Relaxed structures from a DFT study of NH3 adsorbed on Ir(111) precovered with 9.7 O per nm²

They can include metastable forms and reference structures, such as a clean host or a free molecule. Learned potentials proposed many of the starting structures, and made any amorphous part.

A slab (H3Ir96NO10), relaxed in rev-vdW-DF2 with the first 64 atoms held:
110
Lattice="10.9144 0 0 -5.4572 9.4522 0 0 0 27.5" pbc="T T F"
Ir 1.364 0.788 6
Ir 4.093 0.788 6
Ir 6.822 0.788 6
Ir 9.55 0.788 6
Ir 0 3.151 6
Ir 2.729 3.151 6
Ir 5.457 3.151 6
Ir 8.186 3.151 6
Ir -1.364 5.514 6
Ir 1.364 5.514 6
Ir 4.093 5.514 6
Ir 6.822 5.514 6
Ir -2.729 7.877 6
Ir 0 7.877 6
Ir 2.729 7.877 6
Ir 5.457 7.877 6
Ir 0 0 8.228
Ir 2.729 0 8.228
Ir 5.457 0 8.228
Ir 8.186 0 8.228
Ir -1.364 2.363 8.228
Ir 1.364 2.363 8.228
Ir 4.093 2.363 8.228
Ir 6.822 2.363 8.228
Ir -2.729 4.726 8.228
Ir 0 4.726 8.228
Ir 2.729 4.726 8.228
Ir 5.457 4.726 8.228
Ir -4.093 7.089 8.228
Ir -1.364 7.089 8.228
Ir 1.364 7.089 8.228
Ir 4.093 7.089 8.228
Ir 0 1.575 10.456
Ir 2.729 1.575 10.456
Ir 5.457 1.575 10.456
Ir 8.186 1.575 10.456
Ir -1.364 3.938 10.456
Ir 1.364 3.938 10.456
Ir 4.093 3.938 10.456
Ir 6.822 3.938 10.456
Ir -2.729 6.301 10.456
Ir 0 6.301 10.456
Ir 2.729 6.301 10.456
Ir 5.457 6.301 10.456
Ir -4.093 8.665 10.456
Ir -1.364 8.665 10.456
Ir 1.364 8.665 10.456
Ir 4.093 8.665 10.456
Ir 1.364 0.788 12.684
Ir 4.093 0.788 12.684
Ir 6.822 0.788 12.684
Ir 9.55 0.788 12.684
Ir 0 3.151 12.684
Ir 2.729 3.151 12.684
Ir 5.457 3.151 12.684
Ir 8.186 3.151 12.684
Ir -1.364 5.514 12.684
Ir 1.364 5.514 12.684
Ir 4.093 5.514 12.684
Ir 6.822 5.514 12.684
Ir -2.729 7.877 12.684
Ir 0 7.877 12.684
Ir 2.729 7.877 12.684
Ir 5.457 7.877 12.684
Ir 5.483 0.015 14.916
Ir 10.896 0.008 14.915
Ir 9.554 2.345 14.892
Ir 1.378 2.371 14.9
Ir 4.083 2.353 14.884
Ir 6.812 2.365 14.928
Ir 0.016 4.742 14.914
Ir 5.444 4.736 14.907
Ir 8.19 4.697 14.898
Ir -4.087 7.108 14.881
Ir -1.363 7.084 14.913
Ir 1.367 7.091 14.856
Ir 4.095 7.065 14.906
Ir -2.723 9.449 14.94
Ir 2.726 9.432 14.937
Ir 2.732 4.725 14.973
Ir -0.087 1.556 17.14
Ir -1.394 3.922 17.072
Ir 6.904 3.93 17.137
Ir -2.697 6.274 17.081
Ir -4.061 8.617 17.148
Ir -1.408 8.564 17.142
Ir 4.093 8.708 17.144
Ir 2.728 1.584 17.201
Ir 5.517 1.575 17.156
Ir 8.181 1.575 17.155
Ir 1.315 3.927 17.219
Ir 4.153 4.008 17.195
Ir -0.051 6.288 17.177
Ir 2.793 6.321 17.206
Ir 5.459 6.265 17.17
Ir 1.361 8.693 17.176
O 4.14 0.716 18.388
O 1.3 0.75 18.429
O 2.773 3.189 18.436
O 1.348 5.551 18.429
O 5.468 7.868 18.434
O -0.163 3.14 18.486
O 5.562 3.149 18.467
O 6.935 5.519 18.453
O -0.034 7.866 18.464
O 2.751 7.949 18.482
N 8.203 1.595 19.308
H 9.046 2.079 19.643
H 8.205 0.632 19.668
H 7.373 2.084 19.665

A slab (H3Ir96NO10), relaxed in rev-vdW-DF2 with the first 64 atoms held:
110
Lattice="10.9144 0 0 -5.4572 9.4522 0 0 0 27.5" pbc="T T F"
Ir 1.364 0.788 6
Ir 4.093 0.788 6
Ir 6.822 0.788 6
Ir 9.55 0.788 6
Ir 0 3.151 6
Ir 2.729 3.151 6
Ir 5.457 3.151 6
Ir 8.186 3.151 6
Ir -1.364 5.514 6
Ir 1.364 5.514 6
Ir 4.093 5.514 6
Ir 6.822 5.514 6
Ir -2.729 7.877 6
Ir 0 7.877 6
Ir 2.729 7.877 6
Ir 5.457 7.877 6
Ir 0 0 8.228
Ir 2.729 0 8.228
Ir 5.457 0 8.228
Ir 8.186 0 8.228
Ir -1.364 2.363 8.228
Ir 1.364 2.363 8.228
Ir 4.093 2.363 8.228
Ir 6.822 2.363 8.228
Ir -2.729 4.726 8.228
Ir 0 4.726 8.228
Ir 2.729 4.726 8.228
Ir 5.457 4.726 8.228
Ir -4.093 7.089 8.228
Ir -1.364 7.089 8.228
Ir 1.364 7.089 8.228
Ir 4.093 7.089 8.228
Ir 0 1.575 10.456
Ir 2.729 1.575 10.456
Ir 5.457 1.575 10.456
Ir 8.186 1.575 10.456
Ir -1.364 3.938 10.456
Ir 1.364 3.938 10.456
Ir 4.093 3.938 10.456
Ir 6.822 3.938 10.456
Ir -2.729 6.301 10.456
Ir 0 6.301 10.456
Ir 2.729 6.301 10.456
Ir 5.457 6.301 10.456
Ir -4.093 8.665 10.456
Ir -1.364 8.665 10.456
Ir 1.364 8.665 10.456
Ir 4.093 8.665 10.456
Ir 1.364 0.788 12.684
Ir 4.093 0.788 12.684
Ir 6.822 0.788 12.684
Ir 9.55 0.788 12.684
Ir 0 3.151 12.684
Ir 2.729 3.151 12.684
Ir 5.457 3.151 12.684
Ir 8.186 3.151 12.684
Ir -1.364 5.514 12.684
Ir 1.364 5.514 12.684
Ir 4.093 5.514 12.684
Ir 6.822 5.514 12.684
Ir -2.729 7.877 12.684
Ir 0 7.877 12.684
Ir 2.729 7.877 12.684
Ir 5.457 7.877 12.684
Ir -2.727 4.725 14.844
Ir 8.171 0.007 14.922
Ir 1.368 2.352 14.908
Ir 4.113 2.374 14.909
Ir 9.538 2.358 14.877
Ir 0.006 4.722 14.926
Ir 2.728 4.745 14.889
Ir 5.459 4.703 14.91
Ir -1.368 7.084 14.918
Ir 1.381 7.099 14.912
Ir 6.804 7.084 14.892
Ir -2.713 9.45 14.926
Ir 0.012 9.447 14.884
Ir 5.451 9.432 14.892
Ir 6.826 2.366 14.973
Ir 4.097 7.088 14.953
Ir 2.661 1.549 17.113
Ir 0.036 1.565 17.072
Ir -1.349 3.953 17.096
Ir -2.728 6.308 17.082
Ir 5.51 6.35 17.141
Ir -1.415 8.601 17.141
Ir -4.085 8.661 17.135
Ir 5.431 1.632 17.188
Ir 1.29 3.854 17.155
Ir 4.137 3.892 17.179
Ir 6.811 3.96 17.207
Ir -0.119 6.242 17.155
Ir 2.72 6.277 17.226
Ir 4.18 8.668 17.153
Ir 8.242 1.593 17.252
Ir 1.348 8.655 17.255
O 3.999 0.743 18.418
O 2.684 3.101 18.44
O 1.261 5.438 18.414
O 4.167 5.487 18.434
O 6.773 0.838 18.466
O 9.726 0.799 18.486
O 8.278 3.251 18.467
O 6.897 5.617 18.483
O -0.103 7.794 18.466
O 2.829 7.894 18.465
N -4.064 8.663 19.29
H -4.059 7.697 19.642
H -3.225 9.148 19.633
H -4.899 9.143 19.65

A slab (H3Ir96NO10), relaxed in rev-vdW-DF2 with the first 64 atoms held:
110
Lattice="10.9144 0 0 -5.4572 9.4522 0 0 0 27.5" pbc="T T F"
Ir 1.364 0.788 6
Ir 4.093 0.788 6
Ir 6.822 0.788 6
Ir 9.55 0.788 6
Ir 0 3.151 6
Ir 2.729 3.151 6
Ir 5.457 3.151 6
Ir 8.186 3.151 6
Ir -1.364 5.514 6
Ir 1.364 5.514 6
Ir 4.093 5.514 6
Ir 6.822 5.514 6
Ir -2.729 7.877 6
Ir 0 7.877 6
Ir 2.729 7.877 6
Ir 5.457 7.877 6
Ir 0 0 8.228
Ir 2.729 0 8.228
Ir 5.457 0 8.228
Ir 8.186 0 8.228
Ir -1.364 2.363 8.228
Ir 1.364 2.363 8.228
Ir 4.093 2.363 8.228
Ir 6.822 2.363 8.228
Ir -2.729 4.726 8.228
Ir 0 4.726 8.228
Ir 2.729 4.726 8.228
Ir 5.457 4.726 8.228
Ir -4.093 7.089 8.228
Ir -1.364 7.089 8.228
Ir 1.364 7.089 8.228
Ir 4.093 7.089 8.228
Ir 0 1.575 10.456
Ir 2.729 1.575 10.456
Ir 5.457 1.575 10.456
Ir 8.186 1.575 10.456
Ir -1.364 3.938 10.456
Ir 1.364 3.938 10.456
Ir 4.093 3.938 10.456
Ir 6.822 3.938 10.456
Ir -2.729 6.301 10.456
Ir 0 6.301 10.456
Ir 2.729 6.301 10.456
Ir 5.457 6.301 10.456
Ir -4.093 8.665 10.456
Ir -1.364 8.665 10.456
Ir 1.364 8.665 10.456
Ir 4.093 8.665 10.456
Ir 1.364 0.788 12.684
Ir 4.093 0.788 12.684
Ir 6.822 0.788 12.684
Ir 9.55 0.788 12.684
Ir 0 3.151 12.684
Ir 2.729 3.151 12.684
Ir 5.457 3.151 12.684
Ir 8.186 3.151 12.684
Ir -1.364 5.514 12.684
Ir 1.364 5.514 12.684
Ir 4.093 5.514 12.684
Ir 6.822 5.514 12.684
Ir -2.729 7.877 12.684
Ir 0 7.877 12.684
Ir 2.729 7.877 12.684
Ir 5.457 7.877 12.684
Ir 5.481 0.014 14.917
Ir -1.358 2.365 14.917
Ir 1.376 2.373 14.906
Ir 4.083 2.35 14.88
Ir 6.813 2.366 14.924
Ir 0.017 4.726 14.909
Ir 2.753 4.738 14.924
Ir 5.446 4.735 14.905
Ir 8.17 4.704 14.887
Ir -4.069 7.101 14.899
Ir -1.366 7.082 14.93
Ir 1.348 7.086 14.883
Ir 4.096 7.07 14.904
Ir -2.732 9.449 14.931
Ir 2.729 9.437 14.921
Ir 5.432 9.444 14.889
Ir -0.054 1.605 17.11
Ir -1.357 3.86 17.109
Ir 6.87 3.913 17.134
Ir -1.421 8.624 17.147
Ir 4.1 8.716 17.138
Ir 2.726 1.596 17.202
Ir 5.516 1.57 17.154
Ir 8.22 1.591 17.156
Ir 1.336 3.903 17.158
Ir 4.138 4 17.188
Ir -2.719 6.315 17.157
Ir 0.023 6.268 17.199
Ir 2.804 6.307 17.187
Ir 5.423 6.278 17.157
Ir -4.074 8.644 17.159
Ir 1.4 8.716 17.153
O 4.131 0.748 18.419
O 1.249 0.811 18.436
O 2.736 3.189 18.442
O -1.391 5.378 18.44
O 1.409 5.481 18.437
O 6.838 5.507 18.429
O -0.004 7.917 18.412
O 5.458 7.886 18.434
O 5.547 3.123 18.477
O 2.756 7.959 18.482
N 8.15 1.547 19.314
H 8.141 0.574 19.645
H 7.3 2.022 19.644
H 8.969 2.023 19.708

A slab (Ir96O10), relaxed in rev-vdW-DF2 with the first 64 atoms held:
106
Lattice="10.9144 0 0 -5.4572 9.4522 0 0 0 27.5" pbc="T T F"
Ir 1.364 0.788 6
Ir 4.093 0.788 6
Ir 6.822 0.788 6
Ir 9.55 0.788 6
Ir 0 3.151 6
Ir 2.729 3.151 6
Ir 5.457 3.151 6
Ir 8.186 3.151 6
Ir -1.364 5.514 6
Ir 1.364 5.514 6
Ir 4.093 5.514 6
Ir 6.822 5.514 6
Ir -2.729 7.877 6
Ir 0 7.877 6
Ir 2.729 7.877 6
Ir 5.457 7.877 6
Ir 0 0 8.228
Ir 2.729 0 8.228
Ir 5.457 0 8.228
Ir 8.186 0 8.228
Ir -1.364 2.363 8.228
Ir 1.364 2.363 8.228
Ir 4.093 2.363 8.228
Ir 6.822 2.363 8.228
Ir -2.729 4.726 8.228
Ir 0 4.726 8.228
Ir 2.729 4.726 8.228
Ir 5.457 4.726 8.228
Ir -4.093 7.089 8.228
Ir -1.364 7.089 8.228
Ir 1.364 7.089 8.228
Ir 4.093 7.089 8.228
Ir 0 1.575 10.456
Ir 2.729 1.575 10.456
Ir 5.457 1.575 10.456
Ir 8.186 1.575 10.456
Ir -1.364 3.938 10.456
Ir 1.364 3.938 10.456
Ir 4.093 3.938 10.456
Ir 6.822 3.938 10.456
Ir -2.729 6.301 10.456
Ir 0 6.301 10.456
Ir 2.729 6.301 10.456
Ir 5.457 6.301 10.456
Ir -4.093 8.665 10.456
Ir -1.364 8.665 10.456
Ir 1.364 8.665 10.456
Ir 4.093 8.665 10.456
Ir 1.364 0.788 12.684
Ir 4.093 0.788 12.684
Ir 6.822 0.788 12.684
Ir 9.55 0.788 12.684
Ir 0 3.151 12.684
Ir 2.729 3.151 12.684
Ir 5.457 3.151 12.684
Ir 8.186 3.151 12.684
Ir -1.364 5.514 12.684
Ir 1.364 5.514 12.684
Ir 4.093 5.514 12.684
Ir 6.822 5.514 12.684
Ir -2.729 7.877 12.684
Ir 0 7.877 12.684
Ir 2.729 7.877 12.684
Ir 5.457 7.877 12.684
Ir -2.728 4.725 14.85
Ir 2.751 0.005 14.91
Ir 8.168 0.008 14.925
Ir 1.37 2.357 14.909
Ir 4.112 2.376 14.912
Ir 9.537 2.36 14.881
Ir 0.006 4.723 14.926
Ir 2.728 4.745 14.89
Ir 5.457 4.703 14.914
Ir -1.363 7.085 14.918
Ir 1.38 7.099 14.912
Ir 6.805 7.078 14.877
Ir 0.012 9.449 14.889
Ir 5.443 9.439 14.875
Ir 6.825 2.367 14.955
Ir 4.096 7.087 14.952
Ir -4.091 8.657 17.048
Ir 2.654 1.527 17.133
Ir 0.04 1.553 17.08
Ir -1.348 3.953 17.098
Ir -2.738 6.32 17.089
Ir 5.439 1.634 17.183
Ir 8.237 1.593 17.248
Ir 1.288 3.849 17.157
Ir 4.135 3.893 17.177
Ir 6.811 3.959 17.203
Ir -0.126 6.243 17.156
Ir 2.723 6.281 17.23
Ir 5.515 6.363 17.162
Ir -1.444 8.608 17.163
Ir 4.197 8.668 17.173
Ir 1.344 8.659 17.252
O 4.024 0.763 18.408
O 2.683 3.097 18.431
O 1.258 5.44 18.408
O 4.166 5.486 18.431
O 6.775 0.838 18.466
O 9.707 0.807 18.472
O 8.279 3.25 18.462
O 6.892 5.594 18.468
O -0.111 7.798 18.456
O 2.824 7.9 18.458
